## LaAg2AlPb (space group P4/mmm)
N12 results
density of states within about 0.4 eV of the Fermi level: 0.561 states/eV per atom

## monoclinic Ti5Mo3C2N2 (space group C2), [100]–[010] shear strain: +6.75%
DFT (r2SCAN) results
density of states within about 0.4 eV of the Fermi level: 0.558 states/eV per atom
energy relative to the unstrained cell: 16.29 meV/atom
shear stress: 6.616 GPa

## orthorhombic MnNi5Cu6 (space group Immm), under 9 GPa
DFT (r2SCAN) results
density of states within about 0.4 eV of the Fermi level: 0.811 states/eV per atom
spin polarisation near the Fermi level: -40.46 %
largest spin moment on one atom: 3.760 μB

## rhombohedral CuIn4MnSe8 (space group R3m)
hybrid DFT (HSE06) results
density of states within about 0.4 eV of the Fermi level: 0.152 states/eV per atom
spin polarisation near the Fermi level: 91.13 %
largest spin moment on one atom: 4.405 μB

## ε-cobalt (space group P4132), -3.6% biaxial strain parallel to (001), zero out-of-plane strain
hybrid DFT (HSE06) results
density of states within about 0.4 eV of the Fermi level: 0.310 states/eV per atom
spin polarisation near the Fermi level: -42.33 %
largest spin moment on one atom: 2.014 μB
experiment: unstrained Co (phase not stated): ordered moment 1.71 μB (for Co, net of 3d and 4s parts, neutron diffraction)

## trigonal Zr2Ni12Si7 (space group P-3), (11-20) in-plane biaxial strain of -3.6%
DFT (r2SCAN) results
density of states within about 0.4 eV of the Fermi level: 0.466 states/eV per atom
energy relative to the unstrained cell: 31.07 meV/atom
mean in-plane stress, positive in tension: -11.76 GPa

## trigonal ZrMoSi2C4 (space group P3m1)
DFT (PBEsol) results
density of states within about 0.4 eV of the Fermi level: 0.329 states/eV per atom

## orthorhombic MoCl4 (molybdenum tetrachloride) (space group Cmmm)
DFT (LDA) results
density of states within about 0.4 eV of the Fermi level: 0.708 states/eV per atom
largest spin moment on one atom: 0.642 μB